Simulation summary

Formula; Space group; Method; Result
Li3LaY2Se6; C2/m; DFT-r2SCAN; "root-mean-square displacement of Li along one axis at 0 K 0.126 Å; root-mean-square displacement of La along one axis at 0 K 0.039 Å; root-mean-square displacement of Y along one axis at 0 K 0.042 Å; root-mean-square displacement of Se along one axis at 0 K 0.044 Å"
FeGeO3 clinopyroxene; C2/c; r²SCAN+U; "root-mean-square displacement of Fe along one axis at 0 K 0.043 Å; root-mean-square displacement of Ge along one axis at 0 K 0.035 Å; root-mean-square displacement of O along one axis at 0 K 0.056 Å"
Mg2Pd3O8; C2/m; DFT-r2SCAN; "root-mean-square displacement of Mg along one axis at 0 K 0.051 Å; root-mean-square displacement of Pd along one axis at 0 K 0.029 Å; root-mean-square displacement of O along one axis at 0 K 0.052 Å"
NiRhTaO6; P4_2nm; r²SCAN+U; "root-mean-square displacement of Ni along one axis at 0 K 0.038 Å; root-mean-square displacement of Rh along one axis at 0 K 0.030 Å; root-mean-square displacement of Ta along one axis at 0 K 0.031 Å; root-mean-square displacement of O along one axis at 0 K 0.053 Å"
CrWF6; R-3; r²SCAN+U; "root-mean-square displacement of Cr along one axis at 0 K 0.038 Å; root-mean-square displacement of W along one axis at 0 K 0.030 Å; root-mean-square displacement of F along one axis at 0 K 0.062 Å"
FeCo3Al4; P4/mmm; DFT-r2SCAN; "root-mean-square displacement of Fe along one axis at 0 K 0.040 Å; root-mean-square displacement of Co along one axis at 0 K 0.037 Å; root-mean-square displacement of Al along one axis at 0 K 0.046 Å"
Na2Cu3Ge4O12; P-1; DFT-r2SCAN; "root-mean-square displacement of Na along one axis at 0 K 0.066 Å; root-mean-square displacement of Cu along one axis at 0 K 0.043 Å; root-mean-square displacement of Ge along one axis at 0 K 0.037 Å; root-mean-square displacement of O along one axis at 0 K 0.060 Å"
Pr2Zn6Ge3; P-62m; DFT-r2SCAN; "root-mean-square displacement of Pr along one axis at 0 K 0.035 Å; root-mean-square displacement of Zn along one axis at 0 K 0.049 Å; root-mean-square displacement of Ge along one axis at 0 K 0.040 Å"
LiScSe2; R-3m; DFT-r2SCAN; "root-mean-square displacement of Li along one axis at 0 K 0.113 Å; root-mean-square displacement of Sc along one axis at 0 K 0.048 Å; root-mean-square displacement of Se along one axis at 0 K 0.042 Å"
ScAu3; Pmmn; DFT-r2SCAN; "root-mean-square displacement of Sc along one axis at 0 K 0.046 Å; root-mean-square displacement of Au along one axis at 0 K 0.034 Å"
GaAl(BO3)2; R-3; DFT-r2SCAN; "root-mean-square displacement of Ga along one axis at 0 K 0.035 Å; root-mean-square displacement of Al along one axis at 0 K 0.042 Å; root-mean-square displacement of B along one axis at 0 K 0.049 Å; root-mean-square displacement of O along one axis at 0 K 0.049 Å"
MoSBr; F-43m; DFT-r2SCAN; "root-mean-square displacement of Mo along one axis at 0 K 0.033 Å; root-mean-square displacement of S along one axis at 0 K 0.046 Å; root-mean-square displacement of Br along one axis at 0 K 0.042 Å"
ZrFeSi; Pnma; DFT-r2SCAN; "root-mean-square displacement of Zr along one axis at 0 K 0.034 Å; root-mean-square displacement of Fe along one axis at 0 K 0.041 Å; root-mean-square displacement of Si along one axis at 0 K 0.045 Å"
GdTa7O19; P-6c2; DFT-r2SCAN; "root-mean-square displacement of Gd along one axis at 0 K 0.033 Å; root-mean-square displacement of Ta along one axis at 0 K 0.028 Å; root-mean-square displacement of O along one axis at 0 K 0.055 Å"
Tl2MnSnTe4; I-42m; r²SCAN+rVV10; "root-mean-square displacement of Tl along one axis at 0 K 0.051 Å; root-mean-square displacement of Mn along one axis at 0 K 0.055 Å; root-mean-square displacement of Sn along one axis at 0 K 0.042 Å; root-mean-square displacement of Te along one axis at 0 K 0.044 Å"
Ag2HgGeS4; I-42m; DFT-r2SCAN; "root-mean-square displacement of Ag along one axis at 0 K 0.059 Å; root-mean-square displacement of Hg along one axis at 0 K 0.048 Å; root-mean-square displacement of Ge along one axis at 0 K 0.042 Å; root-mean-square displacement of S along one axis at 0 K 0.055 Å"
In2SnTeO8; Cmmm; DFT-r2SCAN; "root-mean-square displacement of In along one axis at 0 K 0.032 Å; root-mean-square displacement of Sn along one axis at 0 K 0.031 Å; root-mean-square displacement of Te along one axis at 0 K 0.027 Å; root-mean-square displacement of O along one axis at 0 K 0.055 Å"
Heusler Cu2TiIn; Fm-3m; DFT-r2SCAN; "root-mean-square displacement of Cu along one axis at 0 K 0.048 Å; root-mean-square displacement of Ti along one axis at 0 K 0.044 Å; root-mean-square displacement of In along one axis at 0 K 0.037 Å"
Ca(SCN)2; C2/c; DFT-r2SCAN; "root-mean-square displacement of Ca along one axis at 0 K 0.056 Å; root-mean-square displacement of C along one axis at 0 K 0.065 Å; root-mean-square displacement of N along one axis at 0 K 0.072 Å; root-mean-square displacement of S along one axis at 0 K 0.065 Å"
Ti6CN; P-31c; DFT-r2SCAN; "root-mean-square displacement of Ti along one axis at 0 K 0.043 Å; root-mean-square displacement of C along one axis at 0 K 0.055 Å; root-mean-square displacement of N along one axis at 0 K 0.053 Å"
MgZnS2; Pmn2_1; DFT-r2SCAN; "root-mean-square displacement of Mg along one axis at 0 K 0.059 Å; root-mean-square displacement of Zn along one axis at 0 K 0.048 Å; root-mean-square displacement of S along one axis at 0 K 0.052 Å"
Sr3Cu2O5; Immm; DFT-r2SCAN; "root-mean-square displacement of Sr along one axis at 0 K 0.038 Å; root-mean-square displacement of Cu along one axis at 0 K 0.039 Å; root-mean-square displacement of O along one axis at 0 K 0.058 Å"
Ta3Si; P4_2/n; DFT-r2SCAN; "root-mean-square displacement of Ta along one axis at 0 K 0.028 Å; root-mean-square displacement of Si along one axis at 0 K 0.042 Å"
MoF3; R-3c; r²SCAN+U; "root-mean-square displacement of Mo along one axis at 0 K 0.036 Å; root-mean-square displacement of F along one axis at 0 K 0.066 Å"